First-principles data

* zinc-blende SiGe (F-43m): revTPSS calculated band gap 0.55 eV; vs experimental value: Si0.5Ge0.5 (alloy, amorphous): optical gap 1.43 eV (film, hydrogenated a-Si,Ge:H, about 50 at.% Ge, magnetron sputtered, Tauc plot)